ordered In0.75Al0.25As [No. 215] | HSE06 | theoretical smallest valence-to-conduction band separation at the same k-point: 0.96 eV | theoretical E_g (with SOC): 0.84 eV | density: 5.17 g/cm^3 | energy above the convex hull of competing phases: 10 meV/atom
NaSrGaF6 (sodium strontium gallium fluoride) [No. 19] | HSE06 | theoretical smallest valence-to-conduction band separation at the same k-point: 8.58 eV
rubidium tungstate (Rb2WO4) [No. 12] | HSE06 | theoretical smallest valence-to-conduction band separation at the same k-point: 6.41 eV
Zn2TeSe [R3m] | HSE06 | theoretical smallest valence-to-conduction band separation at the same k-point: 1.47 eV | theoretical E_g (with SOC): 1.18 eV | density: 5.38 g/cm^3 | energy above the convex hull of competing phases: 30 meV/atom [lab value: ZnSe0.5Te0.5 (alloy, F-43m): band gap 2.12 eV]
PbTi(BO3)2 [No. 148] | HSE06 | theoretical smallest valence-to-conduction band separation at the same k-point: 4.16 eV | density: 5.40 g/cm^3 | energy above the convex hull of competing phases: 15 meV/atom
K3GaO3 (potassium gallium oxide) [No. 12] | HSE06 | theoretical smallest valence-to-conduction band separation at the same k-point: 4.26 eV | theoretical E_g (with SOC): 4.26 eV | density: 3.09 g/cm^3 | energy above the convex hull of competing phases: -33 meV/atom
Sr4MoO6 (strontium molybdenum oxide) [No. 167] | HSE06 | theoretical smallest valence-to-conduction band separation at the same k-point: 1.81 eV
AgScSe2 (silver scandium selenide) [No. 164] | HSE06 | theoretical smallest valence-to-conduction band separation at the same k-point: 2.21 eV
K2CrO4 [Pnma] | HSE06 | theoretical smallest valence-to-conduction band separation at the same k-point: 4.52 eV
Sr3CuNb2O9 (strontium copper niobium oxide) [No. 12] | HSE06 | theoretical smallest valence-to-conduction band separation at the same k-point: 4.14 eV | theoretical E_g (with SOC): 3.92 eV
MgGe(BO3)2 [No. 148] | HSE06 | theoretical smallest valence-to-conduction band separation at the same k-point: 6.75 eV | theoretical E_g (with SOC): 6.59 eV
Ba2TeF2 [No. 139] | HSE06 | theoretical smallest valence-to-conduction band separation at the same k-point: 3.22 eV
BaSrAuN (barium strontium gold nitride) [No. 63] | HSE06 | theoretical smallest valence-to-conduction band separation at the same k-point: 0.13 eV
Cu2BeSnTe4 [I-4] | HSE06 | theoretical smallest valence-to-conduction band separation at the same k-point: 1.10 eV | density: 5.85 g/cm^3 | energy above the convex hull of competing phases: -4 meV/atom
Cu2Ga2Te3Se [No. 5] | HSE06 | theoretical smallest valence-to-conduction band separation at the same k-point: 1.30 eV | theoretical E_g (with SOC): 1.11 eV | density: 5.77 g/cm^3 | energy above the convex hull of competing phases: 12 meV/atom
Al2GeS [No. 122] | r2SCAN | theoretical smallest valence-to-conduction band separation at the same k-point: 1.84 eV
Cu2SiSe3 [No. 9] | HSE06 | theoretical smallest valence-to-conduction band separation at the same k-point: 1.46 eV
La6MoO12 [R-3] | HSE06 | theoretical smallest valence-to-conduction band separation at the same k-point: 3.93 eV | theoretical E_g (with SOC): 3.89 eV | density: 6.18 g/cm^3 | energy above the convex hull of competing phases: 17 meV/atom
La4Ti5Te3O24 [P1] | r2SCANh | theoretical smallest valence-to-conduction band separation at the same k-point: 3.17 eV | theoretical E_g (with SOC): 3.13 eV | density: 5.43 g/cm^3 | energy above the convex hull of competing phases: 9 meV/atom
YF3 [Pm-3m] | r2SCAN | theoretical smallest valence-to-conduction band separation at the same k-point: 8.41 eV
NbTe4Br [No. 15] | HSE06 | theoretical smallest valence-to-conduction band separation at the same k-point: 1.12 eV | density: 5.74 g/cm^3 | energy above the convex hull of competing phases: 21 meV/atom
ordered Sc0.25Al0.75N [No. 121] | HSE06 | theoretical smallest valence-to-conduction band separation at the same k-point: 4.49 eV | density: 3.34 g/cm^3 | energy above the convex hull of competing phases: 175 meV/atom
Sr5Ga6O14 [P21/c] | HSE06 | theoretical smallest valence-to-conduction band separation at the same k-point: 4.76 eV | theoretical E_g (with SOC): 4.76 eV | density: 4.90 g/cm^3 | energy above the convex hull of competing phases: 10 meV/atom
silver metasilicate (Ag2SiO3) [No. 36] | HSE06 | theoretical smallest valence-to-conduction band separation at the same k-point: 2.22 eV